Simulation summary

Hg2Cd2PbSe5 (P1, #1), neutral missing Se atom (VSe) (next to 1 Cd, 1 Hg and 2 Pb), periodic cell with 30 atoms by EV93 -> calculated largest gap near EF 0.650 eV, calculated HOMO-LUMO energy gap ΔEHL 0.650 eV